First-principles data

Re2WO8 (space group P-3m1, #164)
functional: r2SCAN+rVV10
density of states within about 0.4 eV of the Fermi level: 0.339 states/eV per atom